TiLi₂GeO₅ (space group P4/nmm)
functional: DFT (r2SCAN)
remark: on the structure from r²SCAN, of the electrons alone, at long wavelengths
linear birefringence: 0.0822

wurtzite beryllia (space group P6₃mc)
functional: DFT (r2SCAN)
remark: of the electrons alone, at long wavelengths
linear birefringence: 0.0166
observed: size of the birefringence 0.014 (single crystal)

monazite samarium orthophosphate
functional: DFT (r2SCAN)
remark: of the electrons alone, at long wavelengths
linear birefringence: 0.0667

scheelite strontium tungsten oxide (space group I4₁/a)
functional: DFT (r2SCAN)
remark: of the electrons alone, at long wavelengths
linear birefringence: 0.00885

CaV₂O₆ (calcium metavanadate) (space group C2/m)
functional: DFT (r2SCAN)
remark: of the electrons alone, at long wavelengths
linear birefringence: 0.246

orthorhombic lanthanum gallium oxide
functional: DFT (r2SCAN)
remark: of the electrons alone, at long wavelengths
linear birefringence: 0.0347

åkermanite (dicalcium magnesium disilicate)
functional: DFT (r2SCAN)
remark: of the electrons alone, at long wavelengths
linear birefringence: 0.00887
observed: size of the birefringence 0.008 (åkermanite)